Crystal, System, Functional, Remark, Shortest bond from adsorbate Ru to surface Si [Å], Shortest bond from adsorbate Ru to surface Ru [Å], Shortest bond from adsorbate Cl to surface Ru [Å], Shortest bond from adsorbate Cl to surface Si [Å], Longest Ru-Cl bond length within the adsorbate [Å]
RuCl4 adsorbed on Ru/Si-terminated CsCl-type RuSi(110) precovered with 7.2 CH3 per nm², 0.97 nm² cell, rev-vdW-DF2, "the surface itself rearranges; the layer rearranges into a higher form than its reference, and a lower one may exist", 2.49, 2.90, 2.44, 2.67, 2.46